DFT results

4H-silicon carbide in P63mc, Re atom occupying a Si lattice site, 4H polytype, charge +1, spin 1, on the quasi-cubic site of Si, about C3v symmetry, nucleus: Si with 4 C at 1.88 to 1.90 Å, 3.16 Å from the atom with the most spin, mean of 9 alike by r²SCAN on HSE06 geometries (remark: the isotropic part lacks core polarization) -> Si-29 contact hyperfine constant -26.9 MHz, axial spin-dipolar term b of the ²⁹Si A-tensor (A∥ = a_iso + 2b) -2.23 MHz